Computed values

crystal	case	functional	remark	result
CHCHCHCHCHCH₂CHC(ads) on Al-terminated CuAl₂(001), θ phase	-	r2SCAN+rVV10//rev-vdW-DF2	the same calculation in rev-vdW-DF2 missed its lab check	formation energy referenced to gas-phase CH₄ and H₂ 9.22 eV
O vacancy with added H near the interface of amorphous HfO2 on monolayer WSe2	d_int = 2.0 Å (in a-HfO₂, from interface #1)	r2SCAN+rVV10	one site in one model; the defect moves or rebonds away from this site; includes a wider rearrangement of the stack; a lower structure may be missing; the passivant doesn't stay bonded at the defect; a nearby site is lower; a lower state of another sort isn't counted; an unsure charge correction; not checked against measurements	binding energy (positive if bound) relative to interstitial H 5.3 Å into the amorphous HfO2 (Fermi level at the VBM of monolayer WSe2) 0.49 eV
Si-terminated fluorite NiSi2(111) / 7 atomic planes of Ti-terminated rock-salt TiN(111) / Si-terminated fluorite NiSi2(111) junction	stack listed bottom to top, 7:12:7 surface unit cells, maximum strain 1.9%, twist between close-packed rows of successive crystals 11° then 11°, leads twinned	PBEsol + Landauer transport	the same calculation in r2SCAN missed its lab check on sharp joins of pure metals; an idealized interface	Sharvin-corrected specific resistance 7.36 fΩ m²; R̄ 81.5 %; Landauer G/A 0.1107 ×10¹⁵ S/m²
bare Pt(111)	MoOF4 adsorbed, 1.07 nm² cell	RPBE//r2SCAN+rVV10	not checked against measurements; its electronic state is in doubt	energy change on adsorption of the intact molecule (negative if bound) 0.41 eV
B4 zinc oxide	tin dopant on a zinc site, defect charge +2, conc. 1E20 cm-3, w/o free-carrier scattering, directional avg.	HSE06 (partly with r2SCAN force constants) + T-matrix and Boltzmann transport	the same calculation in r2SCAN missed its lab check on dopants that give free carriers; the defect's scattering is probably a little low; the change in the bonds probably reaches beyond the atoms calculated	κ_L (300 K, boundary MFP 20 nm) 9.07 W/m-K; κ_L (300 K, boundary MFP 100 nm) 16.5 W/m-K; κ_L (300 K, boundary MFP 1000 nm) 26.8 W/m-K
CsCl-type RuAl(110) / L12 Al3Sc(111) junction	bottom-to-top order, 12:5 surface-cell match, maximum strain 1.6%, 19° twist between close-packed rows of successive crystals	r2SCAN + Landauer transport	this method missed its lab check on sharp joins of pure metals; an idealized interface; it has moments that may be an artifact	Sharvin-corrected specific resistance 2.01 fΩ m²; avg. electron reflectance as seen from the bottom RuAl side 77.7 %; R̄ for electrons incident from the upper Al₃Sc 44.1 %; Landauer G/A 0.3028 ×10¹⁵ S/m²
isolated neutral Sb–Hf diatomic system	lowest-lying state found, central collision (b = 0), energy in the centre-of-mass frame	scalar-relativistic LDA	not checked against measurements	minimum interatomic separation R_min in a collision at 300 eV 0.982 Å; minimum interatomic separation R_min in a collision at 1000 eV 0.736 Å; minimum interatomic separation R_min in a collision at 3000 eV 0.543 Å
anatase TiO₂ supercell of 8 formula units with 1 Ti replaced by Ca and 1 O vacancy	minimum-energy configuration among those examined, no residual stress, sp. gr. Cm	r2SCAN+rVV10	not checked against measurements; the anatase cell is probably only metastable	mean distance between titanium and its coordinating neighbours 1.919 Å; shortest Ti–X bond (X = any bonded atom) 1.785 Å; effective coordination number (ECoN) of Ti 5.4; maximum Ti displacement from the ideal position 0.29 Å; mean distance between calcium and its coordinating neighbours 2.270 Å; shortest Ca–X bond (X = any bonded atom) 2.168 Å
AlF₃ in amorphous form	reaction AlI* + 2 F* → Al vacancy + AlF2I(g) at a top Al atom (originally bonded to 5 F), lateral cell area of 1.39 nm²	RPBE//r2SCAN+rVV10	not checked against measurements; one site of one small amorphous model	ΔE_des of the etch product 2.20 eV
Si(100)-(2×1), with one H on each dimer atom	Cl atom (bonded to Si of the surface) of reacted SOCl2 (split into ClOS (on Si) and Cl (on Si)), coverage 0.85 per nm²	r2SCAN ΔSCF on r2SCAN+rVV10 geometries	its lab check passed, but had no case like this; other products may be lower	E_B(Cl 2p3/2) (adsorbate-free surface E_vac = 0, calibrated to one experimental line) 203.99 eV
unsupported 8-cation-layer (110) slab cleaved from ferroelectric o-Hf₀.₅Zr₀.₅O₂ (Pca21)	polar axis c, Hf and Zr in alternate planes, in-plane lattice relaxed, with areas as cut, bare	r2SCAN+rVV10	not checked against measurements	average bond length d_avg of surface O coordinated to 2 metal atoms 2.00 Å; average Bader charge on surface O atoms bonded to 2 cations -1.26 e; average bond length d_avg of surface O coordinated to 3 metal atoms 2.11 Å; average Bader charge on surface O atoms bonded to 3 cations -1.31 e
gas-phase dissociative ionization e⁻ + Me-amd → CH3NCCH3 + NMe⁺ (rearranged) + 2 e⁻	parent molecule: the neutral radical of the N,N'-dimethylacetamidinato ligand	B2GP-PLYP-D3(BJ)//ωB97X-D3(BJ)	not checked against measurements	thermochemical threshold E_th(0 K) 10.86 eV
bare RuAl(110) surface	surface Al atom (bonded to 6 Ru and 3 Al, and to O of the adsorbate; level with the adsorbate-free surface's top heavy atom) beside reacted HCOOH (split into CHO2 (on Al and Ru) and H (on Ru)), adsorbate coverage of 1.00 per nm²	r2SCAN ΔSCF on r2SCAN+rVV10 geometries	its lab check passed, but had no case like this; its calibration, in a metal, may not carry over; other products may be lower	Fermi-referenced Al 2p3/2 XPS binding energy calibrated to a single measured peak 72.34 eV
amorphous indium gallium zinc oxide with an atomic ratio of In:Ga:Zn = 3:1:1	O atom (bonded to 3 In and 1 Zn; 3.14 Å from the defect) at an O vacancy (charge 0; the missing O was bonded to 2 In and 2 Zn; nearest metals In at 1.8 Å, Zn at 2.0 Å, Zn at 2.1 Å, In at 2.4 Å and Zn at 3.2 Å)	DFT (r2SCAN)	such values missed their lab check; a learned potential made the glass	¹⁷O quadrupole coupling constant (C_Q) 3.02 MHz; η (EFG) 0.67
hydroxylated monoclinic ZrO2(-111), with 4.5 bridging OH per nm²	reaction O-H* + HfCl4 → O-HfCl3* + HCl at a full inhibitor layer of acetylacetone (enol) (bound by Hacac + OH* → C5H7O2* + H2O; 3.0 per nm²), less one molecule per cell,, 1.33 nm² cell	optB88-vdW//r2SCAN+rVV10	not checked against measurements; a lower path may exist; the reference layer relaxed to a lower form; the top may be a constrained point on the way into the layer	E_TS relative to the separated reactants -1.33 eV; shift of the transition-state energy by the inhibitor, inhibited less uninhibited surface, each at its best site 0.78 eV
β-Si₃N₄(0001) with OH and NH coverages of 6.0 and 6.0 nm⁻²	recoil ejection of OH from the surface, kick along the outward normal to the group OH as a whole, which has 1 O-Si bond to the surface and whose O is outermost, 1.50 nm² cell at 0 K, one trajectory after a recoil of 7.048 eV	r2SCAN molecular dynamics	-	sphere-integrated magnetic moment on the OH fragment after 6.14 fs 0.00 μ_B; sphere-integrated magnetic moment on the OH fragment after 12.84 fs 0.00 μ_B; sphere-integrated magnetic moment on the OH fragment after 22.07 fs 0.00 μ_B; sphere-integrated magnetic moment on the OH fragment after 35.57 fs 0.56 μ_B; sphere-integrated magnetic moment on the OH fragment after 52.07 fs 0.65 μ_B